Calculated properties

Within PBE+D3(BJ), neutral V(Se) (site 6 of 8) in Ga5Al3Se8 (space group P3m1) (simulation box of 48 atoms) is found to have a mean outward shift of the defect site's first shell of neighbours of -0.378 Å and a largest shift of a host atom of 0.381 Å.

A neutral Mg vacancy in MgY2Ge2 (space group P4/mbm) (30-atom cell) was studied in DFT-PBEsol, where its mean outward shift of the defect site's first shell of neighbours equals 0.013 Å and its largest shift of a host atom equals 0.051 Å.